Calculated properties

r²SCAN+D3(BJ) gives a Pb atom occupying a Sb lattice site (site 3 of 4) in antimony trisulfide [P-1] (1 out of 16) (remark: doubtful: the cells may differ in a second way, such as a distortion that only some of them made, so their differences needn't come from the stated change) a substitution energy of 1.02 eV.